First-principles data

DFT (r2SCAN) gives Pt on Hf's site in HfZrO4 (P21) (an ordered alloy) a shortest Pt–O bond length, q = +2 of 1.89 Å, an off-center displacement of Pt (charge state +2) of 0.33 Å, a shortest Pt–O bond length, q = +1 of 1.93 Å, an off-center displacement of Pt (charge state +1) of 0.34 Å, a shortest Pt–O bond length, q = -2 of 1.98 Å and an off-center displacement of Pt (charge state -2) of 0.88 Å.